Calculations on the reaction Mo((CH3)3CN)2Cl2* → Mo((CH3)3CN)2Cl* + Cl* on Mo(110) precovered with 3.4 C2H5 per nm² (1.75 nm² cell) with harmonic transition-state theory on rev-vdW-DF2 (remark: this method missed its lab check on clean surfaces' barriers; the saddle has no imaginary mode on a rigid slab; may be too fast, as any rise to the separated fragments isn't counted) yield a log10 of the reaction probability per collision from the gas (300 °C, if the layer doesn't block it) of 0.0. Calculations on an O atom (bonded to 1 Ga and 2 Zn at 1.85 to 1.98 Å) in amorphous ternary oxide containing gallium and zinc in a mole ratio of 1 to 5 (defect-free quenched configuration #6) with HSE06 on r2SCAN geometries (remark: such values missed their lab check; a learned potential made the glass) yield a quadrupole coupling C_Q of ¹⁷O of 4.27 MHz. Calculations on an N atom (bonded to 2 C and Hf; one of 2 alike) of intact adsorbed Hf(NMe2)4 on hydroxylated m-ZrO2(-111) at a bridging OH coverage of 4.5 nm⁻² (adsorbed at an areal density of 0.75/nm²) with r2SCAN+rVV10 (remark: a bond of the surface opens) yield a shortest bond length N-C of 1.44 Å, a longest bond length N-C of 1.45 Å, a bond length N-Hf of 2.06 Å and a height above the adsorbate-free surface's top heavy atom of 3.4 Å. Calculations on an O atom (bonded to 2 In and 1 Ga; 3.67 Å from the defect) at interstitial H (charge -1; as a hydroxyl; nearest metals Zn at 2.4 Å, In at 2.6 Å, In at 2.7 Å, Ga at 2.9 Å and Zn at 2.9 Å) in In-Ga-Zn oxide (amorphous, 1:1:2 metal atomic ratio) with r2SCAN (remark: not checked against measurements; a learned potential made the glass; it may ionize in a larger cell; metals trap two of the electrons, and in HSE06 such forms are almost never as stable as charge +1; includes a lasting rearrangement of the glass; without the cell's charged background, about 0.2 eV higher per unit of positive charge; with the core hole its sign may differ) yield an initial-state O 1s binding-energy shift (relative to its element's mean in the defect-free film) of 0.19 eV and an initial-state O 1s binding-energy shift (relative to the same atom without the defect) of 0.18 eV. With r2SCAN, we obtain for an In atom (bonded to 5 O; 2.44 Å from the defect) at interstitial H (charge +1; as a hydroxyl; nearest metals Zn at 2.4 Å, Ga at 2.4 Å, In at 2.4 Å, In at 2.5 Å and Zn at 2.6 Å) in In-Ga-Zn oxide (amorphous, 5:1:3 metal atomic ratio) (remark: such values missed their lab check, which had only other elements; a learned potential made the glass) a quadrupole coupling C_Q of ¹¹⁵In of -334 MHz and a field-gradient asymmetry η of 0.31. Calculations on germanium on the aluminum sublattice at a threading edge dislocation with b = 1/3⟨11-20⟩ in AlN (P63mc, no. 186) (Burgers vector 1/3⟨11-20⟩, line along [0001], glide plane (1-100), core structure: 4 ring, one defect per 10.0 Å of line) with r2SCAN (remark: this method missed its lab check in Si; the clean core has a lower form, which was corrected for; the core shifts or is rebuilt, so it depends on the defects' spacing) yield a binding energy to the dislocation (positive if they attract, Fermi level at mid-gap, charge -1 at the core and +1 in the bulk) of 1.32 eV, a binding energy to the dislocation (positive if they attract, charge +1) of 0.30 eV, a binding energy to the dislocation (positive if they attract, charge 0) of 3.01 eV and a binding energy to the dislocation (positive if they attract, charge -1) of 4.72 eV. Calculations on the reaction Ti-O + CH3OH → Ti-OCH3 + H-O of one molecule with one Ti-O bond in TiO2 glass (a single typical 1.97 Å bond between the attacked Ti (bound to 6 O) and the leaving O (bound to 3 Ti, angles to the bond 102° and 145°)) with r2SCAN on r2SCAN+rVV10 geometries (remark: not checked against measurements; a learned potential made the glass; other bonds change too; the search is unsure in glasses with a metal) yield an energy of the molecule beside the bond before it reacts (relative to the free gas and the empty glass) of 2.08 eV. With r2SCAN ΔSCF on r2SCAN+rVV10 geometries, we obtain for an N atom (in C4H13N2Si; bonded to 2 C and Si; accepting an H bond from N; one of 2 alike) of the adsorbed product of the step N-H* + SiH(NMe2)3 → N-SiH(NMe2)2* + HNMe2 on TiN(111), with a full layer of NH in the places of the next N (coverage 1.08 per nm²) (remark: its lab check passed, but had no case like this; an idealized termination; the product may have lower forms; the hole is probably overscreened in this small cell) a core-level N 1s binding energy (from the Fermi level, calibrated to one measured line) of 399.56 eV, a core-level N 1s binding-energy shift (relative to the substrate's own line) of 2.34 eV and a final-state (screening) part of the N 1s shift (relative to the substrate's own line) of 2.24 eV. Calculations on the etch step *GaCl + HCl(g) → *GaCl-Cl + H (on 1 Sb) (HCl splitting its H-Cl bond; once the site has reacted with 1 HCl) on bare GaSb(110) (1.58 nm² cell) with rev-vdW-DF2//r2SCAN+rVV10 (remark: not checked against measurements; other bonds change too; the product isn't quite the equation's) yield a reaction energy (from the separated reactants to the product) of -0.84 eV. Calculations on the etch step (*Si)2(*SiCl)CCl + Cl(g) → (*Si)(*SiCl)CCl2 + *Si• (Cl• breaking the C-Si back bond, from the C side; C in place of the reacting Si atom) on Si(100)-(2×1) passivated with one Cl per dimer atom (two per dimer) (1.18 nm² surface cell) with r2SCAN+rVV10 (remark: not checked against measurements; without the halogen atom's spin-orbit coupling) yield an adsorption energy before reaction (negative if bound) of -0.36 eV. With r2SCAN, we obtain for diffusion of the pair of substitutional Mg and a vacancy on Cu sites along the (211) twin boundary in θ-CuAl2 (remark: not checked against measurements; the defect's lowest form includes an antisite, and might come apart) a segregation energy from the same defect in bulk CuAl2 (negative if bound) of -0.95 eV. Calculations on a missing O atom next to a N substitutional on O in alpha-Al2O3 (R-3c, no. 167) (spin-polarized, total moment 1 μB at charge state +2 and 0 μB at charge state +1, not the lowest-energy structure but a metastable one at charge state +1) with DD-r2SCAN yield a mass-weighted displacement ΔQ between the charge states (+2/+1) of 1.71 amu^½ Å and a largest displacement of an atom between the charge states (+2/+1) of 0.16 Å. Calculations on gaseous Ru(PhEt)(dmbd) (name: (2,3-dimethylbutadiene)(ethylbenzene)ruthenium) with binary-encounter-Bethe (BEB) theory on G0W0 levels//ωB97X-D3(BJ) (remark: not checked against measurements) yield a peak total electron-impact ionization cross section of 45.9 Å² and an electron energy at the peak of the ionization cross section of 70 eV. With HSE06 on r2SCAN geometries, we obtain for an O atom (bonded to 2 Ga and 1 Zn; 3.09 Å from the defect) at interstitial H (charge -1; as a hydroxyl; nearest metals Zn at 2.5 Å, Zn at 2.5 Å, Ga at 2.6 Å, Ga at 2.6 Å and Ga at 2.9 Å) in In-Ga-Zn oxide (amorphous, 1:2:1 metal atomic ratio) (remark: such values missed their lab check; a learned potential made the glass; metals trap two of the electrons, and in HSE06 such forms are almost never as stable as charge +1; includes a lasting rearrangement of the glass) a quadrupole coupling C_Q of ¹⁷O of 6.30 MHz. With rev-vdW-DF2, we obtain for the band of the O-H stretch of weakly hydrogen-bonded OH bonded to three La (one mode per cell) at the reacting site after the step O-H* + SiMe3(NMe2) → O-SiMe3* + HNMe2 on La2O3(0001) (hexagonal, hydroxylated, 10.0 OH/nm²) (cell area 1.2 nm²) (remark: not checked against measurements; one of several forms of this termination; the product may have lower forms) an infrared intensity (per cell, field normal to the surface) of 28 km/mol. Calculations on a single Cl adatom on a free-standing WS2 (2H) monolayer at 2% biaxial compression with rev-vdW-DF2 (remark: not checked against measurements) yield a binding energy of the free neutral atom to the sheet (positive if bound) of 0.94 eV.